According to ωB97M-V/SMD//B3LYP-D4, the intermediate species in In–P bond rupture through attack of OH⁻ on In(OH)₂(H₂O)-PH₂ (a molecular model of InP) in aqueous medium (4 further explicit waters, etchant at 1 mol/L, hydrolysis; at this point: with the bond broken and no new group other than water on the metal) has a In-P Wiberg bond order (bond to the leaving group) of 0.04, an intrinsic atomic orbital charge on the central In of 1.57 e and an intrinsic atomic orbital charge on the leaving P of -0.66 e.